amorphous In2O3, O atom (bonded to 3 In; 2.74 Å from the defect) at interstitial H (charge -1; as H on metal; nearest metals In at 1.8 Å, In at 2.2 Å, In at 2.8 Å, In at 3.4 Å and In at 3.5 Å) by HSE06 on r2SCAN geometries (remark: such values missed their lab check; a learned potential made the glass; usually not the lowest form at this charge) -> NQCC C_Q for ¹⁷O 5.70 MHz
amorphous SiO₂ with 4.1 OH/nm², reaction O-H* + IiPr → O* and (IiPr·H)* (IiPr = 1,3-diisopropylimidazol-2-ylidene), surface cell area 1.45 nm², p = 10 Pa by transition-state theory on optB88-vdW//r2SCAN+rVV10 (remark: r2SCAN+rVV10 missed its lab check on sticking probabilities; no saddle was found; one patch of a glass that a learned potential made; the product can fall back, so it assumes a further step that takes 1 s; the reference surface relaxed to a lower form; the slab has a lower form) -> log10 of the net rate per site in s⁻¹ at 150 °C, ignoring competing reactions 4.3, log10 of the net rate per site in s⁻¹ at 250 °C, ignoring competing reactions 4.3, log10 of the net rate per site in s⁻¹ at 350 °C, ignoring competing reactions 4.2, log10 of the net rate per site in s⁻¹ at 450 °C, ignoring competing reactions 3.3
monoclinic (P21/c) Hf0.5Zr0.5O2 with N on 1.56% of the anion sites and F on 1.56% of the anion sites, zero stress, one Hf₁₆Zr₁₆O₆₂NF special quasirandom structure (SQS) by LDA (remark: not checked against measurements) -> mean optical dielectric constant 5.15
amorphous In-Zn-O with In:Zn = 1:1, Zn atom (bonded to 5 O; 2.51 Å from the defect) at interstitial H (charge +1; as a hydroxyl; nearest metals Zn at 2.2 Å, Zn at 2.4 Å, Zn at 2.5 Å, In at 2.6 Å and In at 2.7 Å) by r²SCAN (remark: not checked against measurements; a learned potential made the glass; includes a lasting rearrangement of the glass; without the cell's charged background, about 0.2 eV higher per unit of positive charge; with the core hole its sign may differ) -> initial-state Zn 1s core-level shift (CLS) from the mean Zn binding energy in the defect-free film 0.12 eV, initial-state chemical shift of the Zn 1s XPS binding energy from the same atom's defect-free value 0.00 eV
amorphous WO₃ surface bearing 4.1 OH groups per square nanometer, a model of the native oxide on W metal, reaction MoOF4 → MoOF3* + F*, surface cell area 1.46 nm², p = 10 Pa by transition-state theory on r2SCAN+rVV10 (remark: this method missed its lab check on sticking probabilities; one patch of a glass that a learned potential made; other bonds change too; with estimated vibrations) -> log10(ν / s⁻¹) of the reaction out of the adsorbed state at 250 °C 13.1, log10 of the forward rate constant from the adsorbed state (s⁻¹) at 250 °C 8.7
cubic elemental silicon (Si) [Fd-3m, no. 227], positive (interstitial-type) Frank partial with an Fe interstitial, Burgers vector 1/3⟨111⟩, line along ⟨110⟩, fault plane (111), core structure: 5/7 ring, with every atom fourfold, one defect per 15.4 Å of line by HSE06 on r2SCAN geometries (remark: not checked against measurements) -> ground-state charge of the core-segregated defect with E_F at the middle of the band gap 1 e, equilibrium charge state q in the bulk for E_F = E_VBM + E_g/2 1 e, +1/0 charge-state transition energy in the bulk crystal, away from the dislocation, referenced to the bulk valence band edge 0.75 eV
wurtzite gallium(III) nitride [P6₃mc, no. 186], Ge–vacancy defect pair (Ge_Ga–V_N), charge 0, atom: Ge with 3 N at 1.98 Å, part of the defect by PBEsol ΔSCF on r2SCAN geometries (remark: such values missed their lab check) -> ΔE_B(Ge 2p) relative to Ge_Ga (q = +1) -1.93 eV
the gas-phase dissociation HfCp(OMe) → Hf(OMe) + Cp by ωB97M-V//ωB97X-D3(BJ) (remark: not checked against measurements; spin-contaminated) -> bond dissociation energy (BDE) at 0 K 4.31 eV
gas-phase reaction SiH3OCH(CH2N(CH3)2)(CH3) → CH3N(CH3)CH2C(CH3)O + SiH4 by PBE0-D3(BJ) -> transition-state imaginary frequency, given as a positive number 538 cm-1, carbon-hydrogen distance in the activated complex (bond being broken) 1.632 Å, silicon-oxygen distance in the activated complex (bond being broken) 2.34 Å, transition-state Si–H distance for the bond being formed 1.632 Å
fluorinated silica glass (SiOF) at 7 at.% F (simulated as Si₃₆F₈O₆₈), reaction Si-F + H2O → Si-OH + HF of one molecule with one Si-F bond, at one 1.58 Å bond picked as typical, with the attacked Si bonded to F at 1.58, O at 1.60, O at 1.62 and O at 1.62 Å, and the leaving F to 1 Si, in the product by r2SCAN+rVV10 (remark: the glass is a bond-switching model) -> attacked-Si Bader charge 3.27 e, AIM charge on the oxygen atom from the reactant molecule -1.46 e
monoclinic HfO2 [P21/c], Al on Hf's site next to interstitial H, charge -1, spin 1/2, about C1 symmetry, nucleus: Hf with 7 O at 2.05 to 2.24 Å, 3.43 Å from the atom with the most spin by HSE (remark: this charge is never the stable one) -> Voronoi atomic spin population ρ 0.029 electrons, integrated s spin density inside the atomic PAW sphere 0.001 electrons, d contribution to the site's PAW-sphere spin magnetisation 0.028 electrons
gaseous SeOCl2⁻, doublet, anion of: dichlorooxoselenium by ωB97X-D3(BJ) -> harmonic vibrational wavenumber (mode 1 of 6, in increasing order) 89 cm-1, harmonic vibrational wavenumber (mode 2 of 6, in increasing order) 106 cm-1, harmonic vibrational wavenumber (mode 3 of 6, in increasing order) 193 cm-1, harmonic vibrational wavenumber (mode 4 of 6, in increasing order) 243 cm-1, harmonic vibrational wavenumber (mode 5 of 6, in increasing order) 288 cm-1, harmonic vibrational wavenumber (mode 6 of 6, in increasing order) 968 cm-1